Simulation summary

formula  system  method  remark  core-level O 1s binding-energy shift (relative to its element's mean in the defect-free film) [eV]
InGaZnO4 (amorphous, low density, 5.24 g/cm³)  O atom (neighbours Ga at 1.82 Å (which has 4 O), Zn at 2.09 Å (5 O), In at 2.15 Å (4 O); 3.84 Å from the defect) at interstitial H (charge -1; as H on metal; nearest metals In at 1.9 Å, In at 2.1 Å, Ga at 3.1 Å, Zn at 3.3 Å and Zn at 3.5 Å)  r2SCAN ΔSCF  not checked against measurements; a learned potential made the glass; usually not the lowest form at this charge; without the cell's charged background, about 0.2 eV higher per unit of positive charge  -0.46